Ti2Mo9Tc [P-3m1]
functional: r²SCAN
net magnetization: 0.00 μB/atom